DFT results

r²SCAN+rVV10 predicts that tetragonal Na1 Te2 (I4/mmm, #139) has a density of 4.80 g/cm³, a cohesive energy of 2.57 eV/atom and a states at Fermi level of 0.315 per eV per atom.

r²SCAN+rVV10 gives tetragonal K3 Mg2 Na1 O8 Si2 (P-4, #81) a density of 2.81 g/cm³, an energy above competing phases of 18 meV/atom and a cohesive energy of 5.19 eV/atom.

r²SCAN+U predicts that MgThV2O8 (P21) has a density of 5.31 g/cm³ and an energy above competing phases of 47 meV/atom.

r2SCAN meta-GGA gives ZnAlAsS (R3m) a density of 3.90 g/cm³, an energy above competing phases of 2 meV/atom and a cohesive energy of 3.52 eV/atom.